Relaxed structures from a DFT study of Zn on Ga's site at the P core of the Lomer edge dislocation in GaP (F-43m)

They can include metastable forms and reference structures, such as a clean host or a free molecule. Learned potentials proposed many of the starting structures, and made any amorphous part.

The defect in the dipole's cell (Ga279P280Zn, charge -1), relaxed in r2SCAN:
560
Lattice="19.1433 -19.3605 -1.9294 19.1434 19.3605 1.9258 0 0 15.4207" pbc="T T T"
Ga 19.168 -17.298 -0.004
P 17.359 -15.873 -0.004
P 21.186 -15.929 -0.005
Ga 19.649 -11.799 0.019
Ga 23.479 -11.807 0.005
Ga 15.918 -11.67 0.007
Ga 12.152 -11.505 0.001
P 25.486 -10.458 -0.001
P 21.583 -10.392 0.006
P 10.21 -10.255 -0.001
P 14.082 -10.261 0.001
P 17.826 -10.336 0.007
Ga 8.297 -6.415 0
Ga 12.121 -6.414 -0.001
Ga 15.869 -6.31 0
Ga 19.592 -6.232 0.006
Ga 23.452 -6.21 -0.002
Ga 27.379 -6.127 -0.002
Ga 31.324 -6.126 -0.003
P 10.208 -5.159 -0.001
P 6.461 -5.026 0
P 13.954 -5.02 -0.003
P 17.658 -4.842 -0.002
P 21.467 -4.83 -0.002
P 25.357 -4.769 -0.005
P 33.348 -4.771 -0.003
P 29.352 -4.656 -0.003
Ga 8.994 -1.188 -0.001
Ga 11.416 -1.188 -0.001
Ga 5.323 -0.795 -0.002
Ga 15.088 -0.791 -0.001
Ga 1.467 -0.716 -0.001
Ga 18.945 -0.718 -0.001
Ga 22.831 -0.673 -0.002
Ga 35.872 -0.668 -0.004
Ga 26.785 -0.576 -0.003
Ga 31.923 -0.574 -0.004
P 18.787 -18.645 1.926
Ga 17.609 -14.495 1.915
Ga 21.367 -14.543 1.916
P 23.395 -13.2 1.931
P 19.537 -13.137 1.936
P 15.844 -12.993 1.933
Ga 10.21 -8.964 1.927
Ga 14.073 -8.966 1.93
Ga 25.481 -9.025 1.928
Ga 29.35 -9.033 1.925
P 8.274 -7.705 1.927
P 12.143 -7.704 1.926
P 15.948 -7.62 1.922
P 19.69 -7.6 1.927
P 23.533 -7.608 1.92
P 27.419 -7.562 1.925
Ga 10.207 -3.879 1.927
Ga 6.577 -3.716 1.927
Ga 13.836 -3.715 1.927
Ga 17.465 -3.488 1.927
Ga 21.285 -3.459 1.926
Ga 25.225 -3.374 1.925
Ga 33.482 -3.37 1.925
Ga 29.356 -3.223 1.925
P 8.451 -2.428 1.927
P 11.963 -2.426 1.927
P 4.918 -2.131 1.928
P 15.496 -2.128 1.926
P 19.284 -2.067 1.926
P 23.144 -2.035 1.925
P 35.558 -2.032 1.925
P 27.155 -1.927 1.925
P 31.553 -1.926 1.925
Ga 7.85 1.833 1.927
Ga 12.551 1.833 1.927
Ga 3.881 2.009 1.924
Ga 16.527 2.012 1.926
Ga 20.388 2.057 1.926
Ga 24.175 2.117 1.925
Ga 34.53 2.119 1.921
Ga 27.702 2.576 1.925
Ga 31.004 2.577 1.925
P 10.205 2.986 1.927
P 5.985 3.331 1.928
P 14.423 3.33 1.926
P 18.373 3.439 1.926
P 22.193 3.491 1.926
P 25.758 3.77 1.925
P 32.945 3.772 1.926
P 29.351 4.121 1.925
Ga 8.261 7.416 1.928
Ga 12.143 7.416 1.927
Ga 16.064 7.555 1.926
Ga 19.902 7.588 1.926
Ga 23.651 7.69 1.925
Ga 27.415 7.854 1.926
P 10.205 8.882 1.927
P 14.065 8.903 1.926
P 17.965 8.971 1.926
P 21.738 9.023 1.925
P 25.482 9.099 1.925
Ga 23.687 13.05 1.925
Ga 19.966 13.139 1.926
Ga 16.109 13.152 1.926
P 18.09 14.532 1.926
P 21.901 14.518 1.926
Ga 17.817 -9.011 1.956
Ga 21.606 -9.012 1.951
Ga 19.169 -17.29 3.853
P 17.368 -15.856 3.852
P 21.18 -15.914 3.853
Zn 19.675 -11.782 3.856
Ga 23.474 -11.78 3.853
Ga 15.935 -11.645 3.853
Ga 12.148 -11.503 3.854
P 25.5 -10.457 3.853
P 21.589 -10.388 3.853
P 10.206 -10.255 3.854
P 14.076 -10.263 3.854
P 17.844 -10.347 3.855
Ga 8.297 -6.414 3.855
Ga 12.121 -6.414 3.854
Ga 15.87 -6.313 3.854
Ga 19.593 -6.235 3.853
Ga 23.452 -6.214 3.852
Ga 27.38 -6.126 3.852
Ga 31.325 -6.125 3.852
P 10.208 -5.159 3.854
P 6.46 -5.025 3.855
P 13.955 -5.021 3.854
P 17.659 -4.843 3.853
P 21.468 -4.831 3.853
P 25.357 -4.77 3.852
P 33.348 -4.77 3.852
P 29.353 -4.655 3.853
Ga 8.994 -1.187 3.854
Ga 11.415 -1.187 3.854
Ga 5.32 -0.79 3.855
Ga 15.088 -0.791 3.854
Ga 1.467 -0.711 3.855
Ga 18.945 -0.718 3.853
Ga 22.831 -0.673 3.853
Ga 35.875 -0.664 3.851
Ga 26.785 -0.575 3.853
Ga 31.928 -0.57 3.852
P 7.422 0.514 3.855
P 12.986 0.517 3.854
P 3.518 0.665 3.855
P 16.894 0.666 3.853
P 20.769 0.711 3.853
P 24.657 0.783 3.853
P 34.047 0.789 3.852
P 28.232 1.295 3.852
P 30.472 1.295 3.853
Ga 10.2 4.453 3.854
Ga 6.136 4.722 3.856
Ga 14.261 4.714 3.854
Ga 18.161 4.806 3.853
Ga 21.975 4.851 3.853
Ga 25.66 5.093 3.852
Ga 33.054 5.099 3.854
Ga 29.355 5.369 3.853
P 8.243 5.97 3.855
P 12.166 5.97 3.854
P 16.151 6.158 3.854
P 20.015 6.219 3.853
P 23.722 6.365 3.853
P 27.419 6.571 3.853
P 31.286 6.571 3.853
Ga 14.074 10.336 3.854
Ga 17.96 10.361 3.854
Ga 21.735 10.364 3.853
Ga 25.492 10.393 3.853
P 16.029 11.747 3.854
P 23.612 11.734 3.853
P 12.142 11.797 3.854
P 19.868 11.769 3.854
Ga 18.274 15.91 3.853
Ga 22.093 15.877 3.853
P 20.273 17.295 3.854
P 18.787 -18.645 5.78
Ga 17.608 -14.495 5.789
Ga 21.366 -14.542 5.79
P 23.395 -13.199 5.775
P 19.536 -13.138 5.773
P 15.844 -12.993 5.775
Ga 10.21 -8.963 5.781
Ga 14.073 -8.966 5.777
Ga 17.815 -9.009 5.753
Ga 21.606 -9.011 5.755
Ga 25.482 -9.025 5.777
Ga 29.351 -9.033 5.78
P 8.274 -7.705 5.782
P 12.142 -7.703 5.782
P 15.947 -7.619 5.786
P 19.69 -7.599 5.78
P 23.533 -7.608 5.785
P 27.419 -7.562 5.781
Ga 10.207 -3.879 5.782
Ga 6.577 -3.716 5.782
Ga 13.836 -3.715 5.782
Ga 17.464 -3.488 5.78
Ga 21.285 -3.459 5.78
Ga 25.225 -3.374 5.78
Ga 33.483 -3.37 5.78
Ga 29.357 -3.222 5.78
P 8.45 -2.427 5.782
P 11.962 -2.425 5.782
P 4.918 -2.131 5.782
P 15.496 -2.128 5.781
P 19.284 -2.067 5.781
P 23.144 -2.035 5.781
P 35.559 -2.031 5.779
P 27.155 -1.927 5.78
P 31.554 -1.925 5.78
Ga 7.847 1.835 5.782
Ga 12.55 1.834 5.782
Ga 3.873 2.019 5.782
Ga 16.527 2.012 5.781
Ga 20.388 2.057 5.781
Ga 24.176 2.117 5.781
Ga 34.54 2.13 5.778
Ga 27.702 2.576 5.78
Ga 31.005 2.577 5.78
P 10.204 2.986 5.782
P 5.983 3.333 5.782
P 14.423 3.33 5.782
P 18.373 3.439 5.781
P 22.193 3.491 5.781
P 25.758 3.771 5.78
P 32.946 3.773 5.78
P 29.352 4.121 5.78
Ga 8.267 7.42 5.782
Ga 12.147 7.416 5.782
Ga 16.065 7.555 5.781
Ga 19.902 7.588 5.781
Ga 23.65 7.69 5.78
Ga 27.413 7.854 5.78
P 10.212 8.883 5.782
P 14.068 8.904 5.782
P 17.966 8.971 5.781
P 21.738 9.023 5.781
P 25.48 9.099 5.78
Ga 19.966 13.139 5.781
Ga 23.687 13.051 5.78
Ga 16.11 13.153 5.782
P 18.09 14.533 5.781
P 21.901 14.519 5.781
Ga 19.168 -17.298 7.71
P 17.359 -15.872 7.709
P 21.186 -15.929 7.711
Ga 19.649 -11.797 7.688
Ga 23.48 -11.807 7.701
Ga 15.917 -11.67 7.701
Ga 12.152 -11.505 7.707
P 25.487 -10.458 7.706
P 21.583 -10.391 7.699
P 10.21 -10.255 7.709
P 14.082 -10.26 7.707
P 17.825 -10.336 7.7
Ga 8.297 -6.414 7.71
Ga 12.12 -6.413 7.709
Ga 15.869 -6.309 7.709
Ga 19.592 -6.232 7.7
Ga 23.452 -6.21 7.707
Ga 27.38 -6.126 7.707
Ga 31.325 -6.125 7.707
P 10.208 -5.159 7.71
P 6.46 -5.025 7.71
P 13.953 -5.019 7.712
P 17.658 -4.841 7.709
P 21.468 -4.83 7.709
P 25.357 -4.768 7.71
P 33.348 -4.77 7.707
P 29.353 -4.655 7.708
Ga 8.994 -1.187 7.709
Ga 11.416 -1.187 7.71
Ga 5.32 -0.79 7.71
Ga 15.088 -0.791 7.708
Ga 1.467 -0.711 7.71
Ga 18.945 -0.718 7.708
Ga 22.831 -0.673 7.708
Ga 35.875 -0.664 7.707
Ga 26.785 -0.575 7.708
Ga 31.929 -0.57 7.707
P 7.421 0.514 7.709
P 12.987 0.517 7.709
P 3.517 0.665 7.71
P 16.894 0.666 7.708
P 20.77 0.711 7.708
P 24.657 0.784 7.708
P 34.048 0.789 7.705
P 28.231 1.296 7.708
P 30.471 1.294 7.707
Ga 10.2 4.453 7.709
Ga 6.135 4.722 7.708
Ga 14.261 4.714 7.709
Ga 18.161 4.806 7.709
Ga 21.976 4.851 7.708
Ga 25.661 5.093 7.708
Ga 33.055 5.099 7.706
Ga 29.355 5.369 7.707
P 8.243 5.97 7.708
P 12.166 5.97 7.709
P 16.151 6.158 7.709
P 20.015 6.219 7.708
P 23.722 6.365 7.708
P 27.419 6.571 7.708
P 31.287 6.572 7.706
Ga 14.074 10.336 7.709
Ga 17.96 10.362 7.709
Ga 21.735 10.364 7.708
Ga 25.491 10.393 7.708
P 16.029 11.747 7.709
P 23.611 11.734 7.708
P 12.142 11.797 7.709
P 19.868 11.769 7.709
Ga 18.274 15.911 7.709
Ga 22.092 15.878 7.708
P 20.273 17.296 7.708
P 18.786 -18.651 9.636
Ga 21.387 -14.556 9.634
Ga 17.585 -14.509 9.634
P 23.4 -13.203 9.634
P 19.54 -13.139 9.638
P 15.838 -12.993 9.634
Ga 10.211 -8.964 9.636
Ga 14.072 -8.969 9.634
Ga 17.824 -9.005 9.628
Ga 21.594 -9.009 9.627
Ga 25.479 -9.028 9.633
Ga 29.348 -9.034 9.635
P 8.275 -7.705 9.637
P 12.144 -7.704 9.636
P 15.95 -7.625 9.636
P 19.689 -7.593 9.634
P 23.527 -7.615 9.634
P 27.416 -7.564 9.635
Ga 10.207 -3.879 9.637
Ga 6.577 -3.716 9.637
Ga 13.836 -3.713 9.638
Ga 17.465 -3.486 9.636
Ga 21.285 -3.457 9.635
Ga 25.225 -3.373 9.636
Ga 33.482 -3.371 9.635
Ga 29.356 -3.223 9.635
P 8.45 -2.427 9.637
P 11.962 -2.425 9.638
P 4.918 -2.131 9.637
P 15.496 -2.127 9.637
P 19.284 -2.066 9.637
P 23.144 -2.034 9.636
P 35.558 -2.032 9.634
P 27.155 -1.927 9.636
P 31.553 -1.925 9.634
Ga 7.85 1.833 9.637
Ga 12.551 1.834 9.636
Ga 3.881 2.009 9.641
Ga 16.527 2.012 9.636
Ga 20.388 2.057 9.636
Ga 24.175 2.117 9.636
Ga 34.53 2.119 9.637
Ga 27.702 2.577 9.635
Ga 31.003 2.577 9.634
P 10.205 2.986 9.636
P 5.985 3.331 9.636
P 14.423 3.33 9.637
P 18.373 3.44 9.636
P 22.193 3.491 9.636
P 25.757 3.771 9.635
P 32.945 3.772 9.633
P 29.351 4.122 9.635
Ga 8.261 7.416 9.635
Ga 12.143 7.416 9.636
Ga 16.064 7.555 9.636
Ga 19.902 7.588 9.636
Ga 23.651 7.69 9.635
Ga 27.415 7.854 9.635
P 10.205 8.882 9.636
P 14.066 8.903 9.636
P 17.965 8.971 9.636
P 21.738 9.023 9.635
P 25.482 9.099 9.635
Ga 19.966 13.139 9.636
Ga 23.687 13.051 9.635
Ga 16.11 13.153 9.637
P 18.09 14.533 9.636
P 21.901 14.519 9.636
Ga 19.167 -17.302 11.563
P 17.363 -15.869 11.563
P 21.181 -15.923 11.563
Ga 19.653 -11.779 11.563
Ga 23.484 -11.809 11.563
Ga 15.913 -11.672 11.564
Ga 12.151 -11.506 11.564
P 25.487 -10.458 11.563
P 21.589 -10.389 11.563
P 10.21 -10.255 11.564
P 14.081 -10.26 11.564
P 17.822 -10.335 11.564
Ga 8.298 -6.415 11.564
Ga 12.122 -6.414 11.564
Ga 15.873 -6.313 11.564
Ga 19.592 -6.23 11.564
Ga 23.448 -6.215 11.563
Ga 27.378 -6.128 11.563
Ga 31.323 -6.127 11.562
P 10.209 -5.16 11.564
P 6.461 -5.026 11.564
P 13.956 -5.023 11.565
P 17.658 -4.842 11.564
P 21.467 -4.83 11.563
P 25.354 -4.772 11.563
P 33.347 -4.771 11.562
P 29.351 -4.656 11.562
Ga 8.994 -1.188 11.565
Ga 11.415 -1.186 11.565
Ga 5.322 -0.795 11.567
Ga 15.088 -0.79 11.564
Ga 1.467 -0.715 11.566
Ga 18.945 -0.717 11.564
Ga 22.831 -0.672 11.563
Ga 35.872 -0.668 11.563
Ga 26.785 -0.574 11.563
Ga 31.924 -0.573 11.563
P 7.421 0.514 11.565
P 12.986 0.518 11.564
P 3.519 0.659 11.567
P 16.894 0.667 11.564
P 20.769 0.712 11.564
P 24.657 0.784 11.564
P 34.043 0.784 11.563
P 28.231 1.297 11.563
P 30.471 1.294 11.562
Ga 10.201 4.452 11.564
Ga 6.142 4.714 11.564
Ga 14.261 4.714 11.564
Ga 18.161 4.807 11.564
Ga 21.976 4.852 11.564
Ga 25.661 5.093 11.563
Ga 33.048 5.094 11.561
Ga 29.355 5.369 11.562
P 8.243 5.969 11.564
P 12.165 5.97 11.564
P 16.151 6.158 11.564
P 20.015 6.22 11.564
P 23.722 6.365 11.563
P 27.419 6.572 11.563
P 31.287 6.573 11.562
Ga 14.073 10.335 11.564
Ga 17.96 10.361 11.564
Ga 21.735 10.363 11.563
Ga 25.492 10.393 11.563
P 16.028 11.747 11.564
P 23.612 11.734 11.563
P 12.14 11.797 11.564
P 19.868 11.769 11.563
Ga 18.273 15.91 11.564
Ga 22.092 15.877 11.564
P 20.273 17.295 11.563
P 18.786 -18.651 13.491
Ga 21.387 -14.556 13.493
Ga 17.585 -14.51 13.492
P 23.4 -13.203 13.493
P 19.54 -13.139 13.488
P 15.839 -12.993 13.494
Ga 10.211 -8.964 13.493
Ga 14.073 -8.969 13.494
Ga 17.824 -9.006 13.5
Ga 21.594 -9.01 13.5
Ga 25.479 -9.028 13.493
Ga 29.348 -9.034 13.491
P 8.275 -7.705 13.492
P 12.144 -7.704 13.492
P 15.95 -7.625 13.493
P 19.689 -7.593 13.493
P 23.527 -7.615 13.491
P 27.415 -7.564 13.491
Ga 10.208 -3.879 13.492
Ga 6.578 -3.719 13.492
Ga 13.836 -3.714 13.491
Ga 17.465 -3.487 13.492
Ga 21.284 -3.458 13.492
Ga 25.225 -3.373 13.489
Ga 33.48 -3.372 13.49
Ga 29.354 -3.224 13.49
P 8.45 -2.428 13.492
P 11.962 -2.425 13.491
P 4.919 -2.135 13.493
P 15.496 -2.127 13.491
P 19.284 -2.066 13.491
P 23.143 -2.034 13.49
P 35.557 -2.034 13.489
P 27.154 -1.927 13.49
P 31.55 -1.928 13.49
Ga 7.85 1.831 13.492
Ga 12.551 1.834 13.492
Ga 3.879 2.01 13.493
Ga 16.527 2.012 13.492
Ga 20.388 2.057 13.491
Ga 24.176 2.117 13.491
Ga 34.528 2.119 13.489
Ga 27.702 2.577 13.49
Ga 31.003 2.576 13.49
P 10.204 2.986 13.492
P 5.984 3.33 13.492
P 14.423 3.33 13.492
P 18.373 3.44 13.492
P 22.193 3.491 13.491
P 25.758 3.771 13.491
P 32.944 3.772 13.49
P 29.352 4.122 13.49
Ga 8.262 7.415 13.492
Ga 12.143 7.416 13.492
Ga 16.064 7.555 13.492
Ga 19.902 7.588 13.491
Ga 23.651 7.69 13.491
Ga 27.415 7.854 13.491
P 10.204 8.882 13.492
P 14.065 8.903 13.492
P 17.965 8.971 13.492
P 21.738 9.023 13.491
P 25.482 9.099 13.491
Ga 23.688 13.05 13.49
Ga 19.966 13.138 13.491
Ga 16.109 13.152 13.492
P 18.089 14.532 13.491
P 21.901 14.518 13.491
P 7.422 0.514 15.42
P 12.987 0.517 15.419
P 3.519 0.659 15.418
P 16.894 0.666 15.419
P 20.77 0.711 15.419
P 24.657 0.784 15.418
P 34.043 0.783 15.416
P 28.231 1.295 15.418
P 30.471 1.295 15.418
Ga 10.201 4.452 15.42
Ga 6.142 4.715 15.421
Ga 14.261 4.714 15.42
Ga 18.161 4.807 15.419
Ga 21.976 4.852 15.419
Ga 25.661 5.093 15.418
Ga 33.048 5.094 15.419
Ga 29.355 5.369 15.418
P 8.243 5.969 15.42
P 12.165 5.97 15.42
P 16.151 6.158 15.419
P 20.015 6.22 15.419
P 23.722 6.365 15.418
P 27.419 6.572 15.418
P 31.287 6.573 15.419
Ga 14.073 10.335 15.419
Ga 17.96 10.361 15.419
Ga 21.735 10.364 15.419
Ga 25.492 10.393 15.418
P 16.028 11.747 15.419
P 23.612 11.734 15.418
P 12.14 11.797 15.42
P 19.868 11.769 15.419
Ga 18.273 15.908 15.419
Ga 22.093 15.875 15.419
P 20.273 17.292 15.418
